Computed values

HSE06 run on AuKO2 (space group #63), neutral interstitial lithium atom (Li(i)), supercell size: 48 atoms, reference: pure elements (remark: doubtful: it includes the strain energy of another functional's geometry) finished: ΔEf = -0.24 eV
HSE06 run on Co3Ru3Ge2Si4 (space group #38), neutral cobalt vacancy defect (v(Co)) (site 2 of 3), supercell size: 36 atoms, reference: pure elements (remark: doubtful: it includes the strain energy of another functional's geometry) finished: ΔEf = 1.60 eV
r2SCAN+SOC run on ZnAu9Mg2 (space group #123), neutral gold vacancy defect (v(Au)) (site 1 of 4), supercell size: 24 atoms, reference: pure elements finished: ΔEf = 0.35 eV
r2SCAN run on Ti3Cu (space group P4/mmm), neutral Ti vacancy (next to 4 Cu and 8 Ti), 32-atom cell, Cu-rich finished: ΔEf = 2.34 eV
HSE06 run on In2Ni6N (space group #123), neutral interstitial hydrogen atom (H(i)), supercell size: 36 atoms, reference: pure elements (remark: doubtful: it includes the strain energy of another functional's geometry) finished: ΔEf = -0.79 eV
HSE06 run on CrSi2 (space group #70), neutral silicon-on-chromium antisite defect (Si(Cr)), supercell of 36 atoms, under silicon-rich conditions (remark: doubtful: it includes the strain energy of another functional's geometry) finished: ΔEf = 4.42 eV
PET-OMAD-S (machine-learned potential) run on SnRh2RuSc4 (space group #166), neutral scandium-on-ruthenium antisite defect (Sc(Ru)), supercell size: 32 atoms, reference: pure elements finished: ΔEf = 2.03 eV
r2SCAN+D3(BJ) run on TlGeSbBr6 (space group #149), neutral interstitial copper atom (Cu(i)), supercell size: 27 atoms, reference: pure elements finished: ΔEf = 2.40 eV
r2SCAN+D3(BJ)-ATM run on GaPd2Sr (space group #166), neutral strontium vacancy defect (v(Sr)) (16-fold site), supercell size: 48 atoms, reference: pure elements finished: ΔEf = 1.83 eV
PBEsol run on In2Ti5 (space group #12), neutral titanium vacancy defect (v(Ti)) (site 2 of 3), supercell of 28 atoms, under titanium-rich conditions finished: ΔEf = 2.05 eV
GAM run on VMo2WTe8 (space group #156), neutral tellurium interstitial (Te(i)), supercell size: 36 atoms, reference: pure elements (remark: doubtful: it includes the strain energy of another functional's geometry) finished: ΔEf = 2.45 eV
HSE06 run on GaCo2Y2 (space group #127), neutral yttrium vacancy defect (v(Y)), supercell size: 30 atoms, reference: pure elements (remark: doubtful: it includes the strain energy of another functional's geometry) finished: ΔEf = 2.45 eV
HSE06 run on Al3InSc2N6 (space group #164), neutral indium-on-scandium antisite defect (In(Sc)), supercell size: 48 atoms, reference: pure elements (remark: doubtful: it includes the strain energy of another functional's geometry) finished: ΔEf = 5.04 eV
r2SCAN run on PtAu15 (space group P-6m2), neutral N interstitial, 32-atom cell, Au-rich finished: ΔEf = 3.73 eV
r2SCAN+rVV10 run on Sn2TaSSe5 (space group #156), neutral sulfur-on-selenium antisite defect (S(Se)) (site 2 of 5), supercell size: 36 atoms, reference: pure elements finished: ΔEf = -0.29 eV
r2SCAN run on V6Ge2P (space group #157), neutral vanadium vacancy defect (Va(V)) (14-fold site), supercell size: 27 atoms, reference: pure elements finished: ΔEf = 1.30 eV